DFT results

compound	space group	theory	remark	energy of mixing from Ga2S3 and Ga2Te3 in the Cc structure [meV/atom]
Ga2Te2S	Cc	PET-OMAD-S (machine-learned potential)	doubtful: the cell and its end members may not have kept one structure	29.75